formula & symmetry & system & theory & remark & mean of the two principal surface stresses (tension positive) [N/m] \\
\hline
(101) TmRuGe surface & Pnma, No. 62 & TmGe-terminated, with Tm beneath & DFT-r2SCAN & - & 1.2 \\
(001) CeNiAl$_{4}$ surface & Cmcm, No. 63 & terminated by a half-occupied layer of Al, with Al and CeNiAl beneath & DFT-r2SCAN & - & 0.9 \\
(110) FeCo$_{3}$Ga$_{2}$ surface & P4/mmm, No. 123 & FeCo$_{3}$Ga$_{2}$-terminated, with FeCo$_{3}$Ga$_{2}$ beneath & DFT-r2SCAN & - & 2.9 \\
ZrSe$_{3}$ (zirconium triselenide) & P2$_{1}$/m, No. 11 & (10-1) facet, terminated by a half-occupied layer of Se, with Zr, a half-occupied layer of Se and Se beneath & r2SCAN+rVV10 & - & 0.2 \\
(110) Y$_{3}$HfAs$_{4}$ surface & Cmmm, No. 65 & terminated by a half-occupied layer of Y, with 2 As beneath & DFT-r2SCAN & - & -0.1 \\
(001) NdPdSn surface & Pnma, No. 62 & Nd-terminated, with PdSn beneath & DFT-r2SCAN & - & 1.5 \\
PaP$_{2}$ (protactinium diphosphide) & P4/nmm, No. 129 & (100) facet, PaP$_{2}$-terminated, with PaP$_{2}$ beneath & DFT-r2SCAN & - & 0.8 \\
SrCr2As2 & I4/mmm & (101) surface, ending in half a plane of Sr over Cr & DFT-r2SCAN & - & -0.1 \\
(211) Cu$_{3}$(AsF$_{6}$)F$_{6}$ surface & Im-3m, No. 229 & terminated by a half-occupied layer of Cu, with F beneath & DFT-r2SCAN & - & -0.1 \\
Al2IrO6 & P42/mnm & (001) surface, ending in AlO2 over IrO2 & DFT-r2SCAN & - & -1.8 \\
(10-10) SrMg$_{5}$P$_{4}$ surface & P-3m1, No. 164 & terminated by a half-occupied layer of SrMg, with Mg$_{2}$P$_{2}$ beneath & DFT-r2SCAN & - & -0.8 \\
(103) EuPd$_{2}$P$_{2}$ surface & I4/mmm, No. 139 & Pd-terminated, with P beneath & DFT-r2SCAN & - & 0.2 \\
(10-11) Sc$_{4}$RhPt$_{2}$Zn surface & R-3m, No. 166 & terminated by a half-occupied layer of Zn, with Sc beneath & DFT-r2SCAN & - & 0.9 \\
SrMg3Ga & P21/m & (100) surface, ending in Mg over Sr & DFT-r2SCAN & - & 0.1 \\
(100) sulvanite-type copper tantalum telluride surface & - & terminated by a half-occupied layer of Cu, with 2 Te beneath & r2SCAN+rVV10 & - & 0.0 \\
CaMg4Si3 & P4/mmm & (001) surface, ending in half a plane of Ca over Si & DFT-r2SCAN & - & 0.8 \\
(110) Ba$_{2}$CaF$_{6}$ surface & Immm, No. 71 & F-terminated, with 2 F beneath & DFT-r2SCAN & - & 1.1 \\
(1-10) Nd$_{2}$(C$_{2}$O$_{4}$)$_{3}$·6H$_{2}$O surface & P-1, No. 2 & H-terminated, with a half-occupied layer of O$_{2}$H$_{2}$, H, H, a half-occupied layer of O, H, a half-occupied layer of O, NdOH (out of NdO$_{2}$H$_{2}$), O and CO$_{2}$ beneath & r2SCAN+rVV10 & 4f levels left out & 0.0 \\
(001) marcasite-type ruthenium diantimonide surface & - & terminated by a half-occupied layer of RuSb$_{2}$, with RuSb$_{2}$ beneath & DFT-r2SCAN & - & 0.6 \\
(10-11) Zr$_{5}$ZnSb$_{3}$ surface & P6$_{3}$/mcm, No. 193 & terminated by a half-occupied layer of Zn, with Zr beneath & DFT-r2SCAN & - & 1.7 \\
Mn5Ge3 & P63/mcm & (0001) surface, ending in half a plane of Mn over Mn3Ge3 & DFT-r2SCAN & - & 0.4 \\
(110) Y$_{4}$ON$_{3}$ surface & Pm-3m, No. 221 & terminated by a half-occupied layer of Y$_{2}$N$_{2}$, with Y$_{2}$ON beneath & DFT-r2SCAN & - & 1.0 \\
MgZnS2 & P3m1 & (11-20) surface, ending in MgZnS2 over MgZnS2 & DFT-r2SCAN & - & 0.2 \\
(110) RuIrO$_{4}$ surface & I4$_{1}$md, No. 109 & terminated by 2 O, with RuIr beneath & DFT-r2SCAN & - & 1.7 \\